compound & symmetry & method & volume [Å³ per atom] \\
\hline
Ni$_2$CuAl$_6$ & Immm, orthorhombic & GGA-PBEsol & 15 \\